1. Ta$_{2}$WOs(110) in Fm-3m: r²SCAN surface energy 3.28 J/m²
2. Bi$_{8}$Ir$_{7}$SiO$_{32}$ in P1: r²SCANh (remark: the magnetic order is undecided) net spin moment 0.08 μ_B/atom
3. RbPaO3 in Pm-3m, (100) surface: r²SCAN+rVV10 (remark: may be polar) surface energy 1.53 J/m²
4. Ca$_{2}$MnF$_{6}$ in P-3m1: r²SCAN+U density 3.60 g/cm^3, E$_{compound}$ − E$_{competing}$ phases 17 meV/atom
5. Hf$_{2}$TiN in R-3m: r²SCAN formation energy from the elements -0.93 eV/atom
6. Ba24W7O42(SO6) in Fm-3m: HSE formation energy from the elements -2.56 eV/atom
7. Ta$_{4}$Pd in P4/nmm: r²SCAN shear modulus 72 GPa, Young's modulus 193 GPa
8. ScIn7V8O32 in C2/m, no spin: HSE theoretical energy gap 4.91 eV
9. BaAu$_{2}$Bi$_{2}$(11-1) in P2$_{1}$/m: r²SCAN surface energy 0.44 J/m²
10. Ba2In2O5 in Ima2, (010) surface: r²SCAN ionization potential 5.41 eV
11. Ba3Ga2N4 in Pnna: r²SCAN density 6.16 g/cm^3, E$_{compound}$ − E$_{competing}$ phases -21 meV/atom, E$_{coh}$ 4.16 eV/atom [lab value: density = 6.148 g/cm³ (orthorhombic, calculated from X-ray cell)]
12. Tb$_{2}$PdAl$_{4}$Ge$_{2}$ in I4/mmm: r²SCAN (remark: 4f moments left out) net spin moment 0.00 μ_B/atom
13. thallium indium disulfide-III(10-10): r²SCAN surface energy 0.32 J/m²
14. La$_{2}$TiO$_{5}$(010) in Pnma: r²SCAN surface energy 0.84 J/m²
15. Sc$_{2}$ZrAg$_{2}$Cd in P4/mmm: r²SCAN (remark: the magnetic order is undecided) site magnetic moment (max.) 0.68 Bohr magnetons, μ$_{0M}$ 0.00 T, absolute spin polarisation at the Fermi level 0.00 %, energy change from FM to the most stable non-FM ordering 0.0 meV per magnetic atom
16. CeNiC$_{2}$(211) in Amm2: r²SCAN surface energy 1.51 J/m²
17. CaNd$_{2}$Te$_{4}$ in I-42d: G0W0@r²SCAN (remark: 4f levels left out) quasi-particle gap from single-shot GW 2.12 eV
18. NdBi$_{3}$ in I4/mmm: r²SCAN+rVV10 bulk modulus B$_{0}$ 60 GPa
19. Tl2HfTe3 in P21/m: r²SCAN+rVV10 formation energy from the elements -0.67 eV/atom
20. ScCd$_{2}$ in Cmcm: r²SCAN (remark: the magnetic order is undecided) site magnetic moment (max.) 0.24 Bohr magnetons, μ$_{0M}$ 0.00 T, absolute spin polarisation at the Fermi level 0.00 %, energy change from FM to the most stable non-FM ordering -4 meV per magnetic atom
21. La7Ti8VSb8O48 in P312, (10-11) surface: r²SCAN surface energy 0.93 J/m²
22. In$_{2}$AsSe(110) in P4/mmm: r²SCAN workfunction 4.24 eV
23. Li$_{12}$Mo$_{5}$O$_{17}$ in P-1: r²SCAN net spin moment 0.00 μ_B/atom
24. CaIrIn2 in Cmcm, (041) surface: r²SCAN workfunction 2.62 eV